Simulation summary

## Co2FeNi3 [P4/mmm]
MEAM (force field) results
C44: 103.2 GPa
Poisson's ratio (Hill): 0.306
isotropic aggregate V_P: 6.009 km s⁻¹
shear sound speed (polycrystalline): 3.179 km s⁻¹
Θ_D (elastic): 472.9 K

## MgNiC₂O₆ [R3̄]
PBEsol results
remark: doubtful
effective mass of electrons: 3.51 m_0